First-principles data

LaHfTaO6 in P212121; HSE; total (electronic + ionic) dielectric constant: 26